Calculated properties

TlNbOBr₄ in C2, n-type carriers
functional: HSE06 + SOC
Seebeck coefficient at 600 K (doping 1e+18 per cm³): -637 μV/K
Seebeck coefficient at 600 K (doping 1e+19 per cm³): -439 μV/K
Seebeck coefficient at 600 K (doping 1e+20 per cm³): -241 μV/K
Seebeck coefficient at 600 K (doping 1e+21 per cm³): -59 μV/K